The reaction C6H15OSi* + H* → C6H16OSi at a full inhibitor layer of butyl(dimethylamino)dimethylsilane (bound by SiMe2(nBu)(NMe2) + H* → SiC6H15* + C2H7N; 2.1 per nm²) on OH-terminated amorphous SiO2 (4.1 OH nm⁻²) (simulation cell cross-section 1.45 nm²) was studied in HSE06-D3(BJ)//r²SCAN+rVV10 (remark: r2SCAN+rVV10 missed its lab check on layers' densities and losses; a higher saddle may lie on the way; an unconfirmed saddle; one patch of a glass that a learned potential made; the saddle covers only part of the step; the slab has a lower form), where its activation barrier equals 1.98 eV.

Within r²SCAN ΔSCF on r²SCAN+rVV10 geometries, a surface O atom (bonded to O and 3 Zr; 2.5 Å below the adsorbate-free surface's top heavy atom; O-O 1.48 Å, O-Zr 2.21 to 2.28 Å) beside reacted F2 (split into 2 × F (on Zr)) on pristine monoclinic ZrO2(-111) (θ = 0.75 nm⁻²) (remark: its lab check passed, but had no case like this; other products may be lower) is found to have an initial-state part of the O 1s shift (relative to the substrate's own line) of 2.39 eV.

Within ωB97M-V//ωB97X-D3(BJ), gaseous Co(NO) (name: nitrosylcobalt) (remark: a ground state's spin is unsure; spin-contaminated; lacks the spin-orbit correction; a species has a lower electronic state than the one used; not a one-electron transition, so may not be a spectrum's first strong band) is found to have a change in the cation's energy on relaxing from the neutral's geometry of -0.95 eV.

Within optB88-vdW//rev-vdW-DF2, the reaction [NiCl2]2(g) + 8 SiHCl3(g) → Ni2Si(s) + 7 SiCl4(g) + 4 H2(g) (remark: this method missed its lab check, putting depositions too far uphill) is found to have an electronic reaction energy of -5.92 eV, a reaction free energy with each gas at 1 bar (200 °C) of -6.06 eV, a reaction free energy with each gas at 1 bar (300 °C) of -6.06 eV and a reaction free energy with each gas at 1 bar (400 °C) of -6.07 eV.

The reaction O-H* + Ru(EtCp)2 → O-Ru(EtCp)* + EtCpH (Ru(EtCp)2 = bis(ethylcyclopentadienyl)ruthenium) on OH-terminated amorphous TiO2 (4.1 OH nm⁻²) (simulation cell cross-section 1.46 nm²) was studied in r²SCAN+rVV10 (remark: one patch of a glass that a learned potential made), where its zero-point correction to the transition-state energy (relative to the separated reactants) equals 0.02 eV.

An In atom (neighbours O at 2.08, 2.12, 2.19, 2.28, 2.37 and 2.37 Å; nearest metal Zn at 3.13 Å; 2.61 Å from the defect) at interstitial H (charge +1; as a hydroxyl; nearest metals In at 2.6 Å, In at 2.6 Å, Zn at 2.8 Å, In at 2.8 Å and Zn at 3.0 Å) in low-density a-InGaZnO4 (ρ = 4.75 g/cm³) was studied in r²SCAN ΔSCF (remark: not checked against measurements; a learned potential made the glass; without the cell's charged background, about 0.2 eV higher per unit of positive charge), where its core-level In 3d binding-energy shift (relative to its element's mean in the defect-free film) equals 0.46 eV.

Within PBE0-D3(BJ), the gas-phase reaction Zr(OEt)4 + HF → ZrF(OEt)3 + EtOH (remark: not checked against measurements) is found to have a reaction enthalpy at 298 K of -46.2 kJ/mol and a reaction entropy at 298 K and 1 bar of 39 J/(mol K).

Within ωB97M-V/SMD//B3LYP-D4, hydrolytic Si–O cleavage facilitated by aqueous H2PO4⁻ in a Si(OH)F2-OSiH3 cluster representing SiO2 (associative pathway, 3 additional explicit waters, etchant concentration 1 mol/L) (remark: this method missed its lab check; the change with temperature is unreliable) is found to have a Gibbs energy barrier at 80 °C (largest rise from the reactants or any minimum reached first) of 46.5 kJ/mol, a log10 of the Eyring rate per bond in s⁻¹ (80 °C, 1 mol/L of etchant) of 6.0, a Gibbs energy barrier at 160 °C (largest rise from the reactants or any minimum reached first) of 62.3 kJ/mol and a log10 of the Eyring rate per bond in s⁻¹ (160 °C, 1 mol/L of etchant) of 5.4.